HSE06-D3(BJ)//r2SCAN+rVV10 run on OH/H-terminated Si(100)-(2×1) (one of each per dimer, all OH on the same side of the dimer row), reaction O-H* + SiH(NMe2)3 → O-SiH(NMe2)2* + HNMe2 (first ligand exchange), simulation box cross-sectional area: 1.18 nm2 (remark: not checked against measurements) finished: energy of adsorption of the unreacted species (exothermic taken as negative) = -0.82 eV, net energy change from isolated reactants to isolated products = -1.25 eV, energy of reaction ΔEr at the most favourable site studied (reactants and products both separated) = -1.29 eV, ΔE (separated reactants → adsorbed products, before desorption) = -1.68 eV, desorption energy of the gas-phase product = 0.44 eV
rev-vdW-DF2//r2SCAN+rVV10 run on hydroxylated (101) surface of α-cristobalite SiO₂, 4.9 OH nm⁻², all single silanols, reaction O-SiH3* + N2H4 → O-SiH2(NHNH2)* + H2 (co-reactant's ligand exchange; following O-H* + SiH3(NiPr2) → O-SiH3* + HNiPr2; the grafted Si is bonded to one O of the surface), slab model with a 1.63 nm² lateral cell (remark: not checked against measurements) finished: precursor-state adsorption energy before reaction (negative = bound) = -0.92 eV, E(separated products) − E(separated reactants) = -0.89 eV, energy of reaction from isolated reactants to isolated products, at the best site identified = -1.05 eV, reaction energy ΔE, separated reactants → adsorbed products (before desorption) = -0.95 eV, desorption energy of the gaseous product = 0.06 eV
HSE06-D3(BJ)//r2SCAN+rVV10 run on H-saturated Si(001)-(2×1) surface, reaction SnCl2(g) + H* → SnHCl2* (insertion in a surface bond) at a surface Ge atom next to Si, simulation box cross-sectional area: 2.36 nm2 (remark: not checked against measurements) finished: energy of adsorption of the unreacted species (exothermic taken as negative) = -0.83 eV, reaction energy ΔE (separated reactants → product) = -0.88 eV
r2SCAN+rVV10 run on (001)-oriented GaAs with a clean c(4×4)α surface, reaction Al(CH3)3(g) → Al(CH3)2* + CH3* (dissociative adsorption; Al(CH3)2 goes to the As atom and CH3 to the Ga atom) at the two atoms of one dimer (bare Ga and bare As), site: central dimer of a block, cell area: 1.28 nm² (remark: not checked against measurements) finished: precursor-state adsorption energy before reaction (negative = bound) = -0.97 eV, reaction energy from separated reactants to product = -1.26 eV
HSE06-D3(BJ)//r2SCAN+rVV10 with a CCSD(T) cluster correction run on H-covered Ge(110) with one adatom bound to each topmost Ge, etch step (*Ge)(*GeH)2GeH + HCl(g) → (*Ge)(*GeH)2GeCl + H2(g) (HCl replacing H), simulation box with 1.36 nm² in-plane area (remark: not checked against measurements) finished: adsorption energy of the pre-reaction complex (negative if exothermic) = -0.14 eV, net energy change from isolated reactants to isolated products = -0.65 eV
HSE06-D3(BJ)//r2SCAN+rVV10 run on hydroxylated monoclinic HfO2(001), with 7.6 bridging OH per nm², reaction O-H* + GaMe3 → O-GaMe2* + CH4 (first ligand exchange), simulation box cross-sectional area: 1.06 nm2 (remark: not checked against measurements) finished: energy of adsorption of the unreacted species (exothermic taken as negative) = -1.25 eV, net energy change from isolated reactants to isolated products = -1.29 eV, energy of reaction ΔEr at the most favourable site studied (reactants and products both separated) = -2.14 eV, ΔE (separated reactants → adsorbed products, before desorption) = -1.49 eV, desorption energy of the gas-phase product = 0.21 eV